First-principles data

crystal; symmetry; case; functional; remark; result; experimental value
Ta₃Co₇RuAl; P3m1; -; DFT-LDA; -; total magnetic moment per atom 0.2 Bohr magnetons per atom; -
Mg₂Ga; P6̄2c; -; GGA-PBEsol; -; "unit cell dimension a 7.662 Å; unit-cell edge length c 6.965 Å; theoretical density 3.329 g cm⁻³; mean nearest-neighbour distance 2.818 Å; shortest Ga–neighbor distance in the first coordination shell 2.734 Å; maximum distance from Ga to its first-shell neighbors 3.004 Å"; a = 7.87, c = 6.95 Å (hexagonal), density = 3.25 g/cm³ (single crystal, X-ray density)
Sr₃VN₃; Cmcm; -; SevenNet-0+D3(BJ) (machine-learned potential); -; volume per atom 18 Å3/atom; -
ZrSe2; R-3m; -; HSE06+D3(BJ); -; theoretical band gap Eg 0.9 eV; ZrSe2 (1T, P-3m1): band gap = 1.1 eV
CO2; Pa-3; -; r²SCAN+D3(BJ); -; theoretical smallest valence-to-conduction band gap at the same k-point 7.491 eV; -
BiSb3S2Se2Te2; Pm; -3.6% uniaxial strain along [100]; r²SCAN+D3(BJ); -; theoretical band gap Eg 0.4 eV; -
Zr5Se6Te4; P-3m1; +1% biaxial strain in the (0001) plane, other dimensions held; r²SCAN+rVV10; -; theoretical band gap Eg 0.0 eV; -
Cd₂AlBiO₆; R3; -; HSE; -; ΔEf -1.5 eV per atom; -
CsKReBr6; F-43m; -; PET-OMat-S (machine-learned potential); "not the ground state; without LO-TO splitting"; maximum zone-center phonon frequency (no LO-TO splitting) 202 cm^-1; -
chalcopyrite cadmium silicon arsenide; -; -; MS1; -; volume per atom 24 Å3/atom; -
CoNiSi4; Pmmn; -1.5% biaxial strain in the (100) plane; r²SCAN; -; theoretical band gap Eg 0.0 eV; -
AgCeCu₂; P6₃/mmc; -; r²SCAN; doubtful; volume per atom 19 Å3/atom; -
Nb₂Ru; I4/mmm; -; r²SCAN; -; volume per atom 17 Å3/atom; -
C₇H₉NO₂S; P1; under 1 GPa; HSE06+D3; doubtful; harmonic mean of the directional hole effective masses 2.462 m₀; -
Bi₂Sb₂STe₅; R3m; uniaxial [112̄0] strain of -1%; HSE06+D3; -; "theoretical smallest valence-to-conduction band gap at the same k-point 0.767 eV; strain energy Es 0.309 meV/atom; applied uniaxial stress (σ > 0 for tension) -0.602 GPa"; -
YNi2Ge2; P4/nmm; -; r²SCAN+rVV10; -; DOS within ~0.2 eV of EF 0.521 states/eV per atom; -
TaZnAl2; P4/mmm; -; HSE; -; ΔEf -0.2 eV per atom; -
UMn₂Ge₂; I4/mmm; +3.6% (001) biaxial strain, out-of-plane dimension fixed; GGA-PBEsol; -; "DOS within ~0.2 eV of EF 1.840 states/eV per atom; spin polarisation near the Fermi level 70.24 %; largest local spin magnetic moment μ_spin 1.893 μB; strain energy Es 41.11 meV/atom; mean in-plane normal stress in the tension-positive convention 10.56 GPa"; -
Ti2Se3Te; R3m; -; rVV10; -; ΔEf -0.9 eV per atom; -
CdBe₇S₅Se₃; P3m1; -; HSE; -; effective mass of electrons 0.51 m₀; -
In₂SnSTe₂; P3m1; -; DFT-LDA; -; volume per atom 27 Å3/atom; -
Sc₃YN₂; P6₃/mmc; -; r²SCAN; -; "unit cell dimension a 3.245 Å; unit-cell edge length c 22.26 Å; theoretical density 4.120 g cm⁻³; mean nearest-neighbour distance 2.395 Å; shortest Sc–neighbor distance in the first coordination shell 2.207 Å; maximum distance from Sc to its first-shell neighbors 2.300 Å"; -
Nb4W2AgCu; R-3m; -; HISS; -; DOS within ~0.2 eV of EF 0.626 states/eV per atom; -
AuCuIn₂Sb₄; P3m1; -; PET-MAD-S 1.6 (machine-learned potential); -; min. optical phonon freq. at Γ (imag. as negative) 30.87 cm^-1; -
WTi₂Ge₃; Amm2; -; r²SCAN+rVV10; doubtful: it includes the strain energy of another functional's geometry; ΔEf -0.2 eV per atom; -
BiTaO4; Cmc21; -; r²SCAN; -; "theoretical density 9.027 g cm⁻³; mean nearest-neighbour distance 2.018 Å; unit cell dimension a 3.929 Å; lattice constant b 15.16 Å; unit-cell edge length c 5.607 Å; Ta-site bond length averaged over the 6 nearest neighbours 1.990 Å"; BiTaO4 (phase not stated): density = 9.149 g/cm³ (from XRD lattice parameters)
Zr₂N₂Te; Immm; -; GGA-PBEsol; -; "min. optical phonon freq. at Γ (imag. as negative) 22.30 cm^-1; onset energy of strong light absorption (abs. coeff. 10/μm) 2.198 eV; reflectance at 589 nm 38.42 %; refractive index at 589 nm 4.240; k (589 nm) 0.286; refractive index at 193 nm 2.193"; -
LiNbIrGa; F-43m; -; vdW-DF-C09; -; volume per atom 14 Å3/atom; -
Ga2Mg5Bi; I4/mmm; +0.8% biaxial strain in the (001) plane; GGA-PBEsol; -; theoretical band gap Eg 0.0 eV; -
LuVPO; Pmma; -; BEEF-vdW; -; total magnetic moment per atom 0.0 Bohr magnetons per atom; -
Sc3Al2N5; I-4m2; -; PET-MAD-S 1.6 (machine-learned potential); -; min. optical phonon freq. at Γ (imag. as negative) 122.4 cm^-1; -
C₁₄H₁₈Cu₂Cl₄N₂; C2/m; in the unit cell of C₁₄H₁₈Au₂Cl₄N₂; HISS; -; theoretical band gap Eg 1.8 eV; -